DFT results

Calculations on a C-on-O substitution (C$_\text{O}$) in bixbyite In$_2$O$_3$ (charge +2, atom: In with 4 O at 2.05 to 2.21 Å and 1 C at 2.21 Å, 2.2 Å from the defect) with HSE06 ΔSCF on r²SCAN geometries (remark: such values missed their lab check, which had only other elements) yield an In 3d BE shift referenced to the same crystallographic site in the pristine host of 0.87 eV and an In 3d binding energy minus its site-averaged value in the defect-free lattice of 0.83 eV.
Calculations on an In atom (with a share of the trapped electrons; neighbours O at 2.02, 2.09 and 2.29 Å; nearest metal Zn at 2.68 Å; 1.43 Å from the defect) at an O vacancy (charge 0; the missing O was bonded to 1 In and 3 Zn; nearest metals In at 1.4 Å, Zn at 1.7 Å, Zn at 2.1 Å, Zn at 2.4 Å and Ga at 3.7 Å) in amorphous InGaZnO4 (cooled at 270 K/ps) with r²SCAN ΔSCF (remark: not checked against measurements; a learned potential made the glass) yield an In 3d binding energy relative to the average for indium in the defect-free film of 0.35 eV.
With r²SCAN ΔSCF, we obtain for an In atom (neighbours O at 2.07, 2.10, 2.13, 2.18 and 2.29 Å; nearest metal In at 3.13 Å; 2.34 Å from the defect) at an O vacancy (charge +2; the missing O was bonded to 4 In; nearest metals In at 1.8 Å, In at 2.3 Å, In at 2.7 Å, In at 2.7 Å and In at 3.4 Å) in amorphous oxide of In and Zn in the atomic ratio 1:1 (remark: not checked against measurements; a learned potential made the glass; the structure isn't a minimum in HSE06; includes a lasting rearrangement of the glass; without the cell's charged background, about 0.2 eV higher per unit of positive charge) an In 3d binding energy relative to the average for indium in the defect-free film of -0.01 eV.
With LAK ΔSCF on r²SCAN geometries, we obtain for an In atom (with a share of the trapped electrons; neighbours O at 2.11, 2.12, 2.17 and 2.19 Å; nearest metal Ga at 2.91 Å; 2.16 Å from the defect) at an O vacancy (charge 0; the missing O was bonded to 2 In and 1 Ga; nearest metals Ga at 1.6 Å, In at 2.2 Å, In at 2.6 Å, Ga at 3.0 Å and In at 3.6 Å) in amorphous oxide of In and Ga in the atomic ratio 3:1 (remark: not checked against measurements; a learned potential made the glass) an In 3d binding energy relative to the average for indium in the defect-free film of -0.44 eV.